Calculated properties

r²SCAN gives O-deficient site (V_O) with added F close to the a-Al2O3/a-InGaZnO4 interface (1.5 Å into the amorphous InGaZnO4 from interface 1) (remark: one site in one model; shallow levels aren't counted) a thermodynamically stable charge state for all Fermi levels in the gap of amorphous InGaZnO4 of 1 e.
r²SCAN gives V_O + H near the interface of a-SiO2 on a-InGaZnO4 (model 2) (6.4 Å into the amorphous InGaZnO4 from interface 2) (remark: one site in one model; shallow levels aren't counted; the passivant doesn't stay bonded at the defect; includes a wider rearrangement of the stack) a thermodynamically stable charge state for all Fermi levels in the gap of amorphous InGaZnO4 of 3 e.
HSE gives interstitial hydrogen near the interface between amorphous HfO2 and the underlying amorphous InGaZnO4 (5.2 Å into the amorphous HfO2 from interface 1, bonded to 1 O at charge +1, bonded to 2 Hf at charge -1) (remark: one site in one model; shallow levels aren't counted) a thermodynamically stable charge state for all Fermi levels in the gap of amorphous InGaZnO4 of 1 e.